Computed values

- RbVBP2O8(OH) (P2_1/c): r2SCAN+U effective mass of electrons 19.00 m_0
- Sr3AsCl3 (Pm-3m): r2SCAN+rVV10 effective mass of electrons 0.51 m_0
- Ba4SrTe5 (I4/mmm): r2SCAN+rVV10 effective mass of electrons 0.40 m_0
- CaZn2Br6·6H2O (C2/m): r2SCAN+rVV10 effective mass of electrons 0.40 m_0
- Ga2GeO5 (Cmcm): DFT-r2SCAN effective mass of electrons 0.29 m_0
- fergusonite LuNbO4 (C2/c): DFT-r2SCAN effective mass of electrons 2.20 m_0
- FrLiZnPo2 (I-4m2): r2SCAN+rVV10 effective mass of electrons 0.11 m_0
- Rb3HgZn2F9 (P-3m1): DFT-r2SCAN effective mass of electrons 0.52 m_0
- ZrI2Cl (Amm2): r2SCAN+rVV10 effective mass of electrons 1.50 m_0
- InCrF3 (P-1): r2SCAN+U+rVV10 effective mass of electrons 1.30 m_0
- GdY7O12 (I2_12_12_1): DFT-r2SCAN effective mass of electrons 0.63 m_0
- LiInP2Se6 (C2): r2SCAN+rVV10 effective mass of electrons 0.28 m_0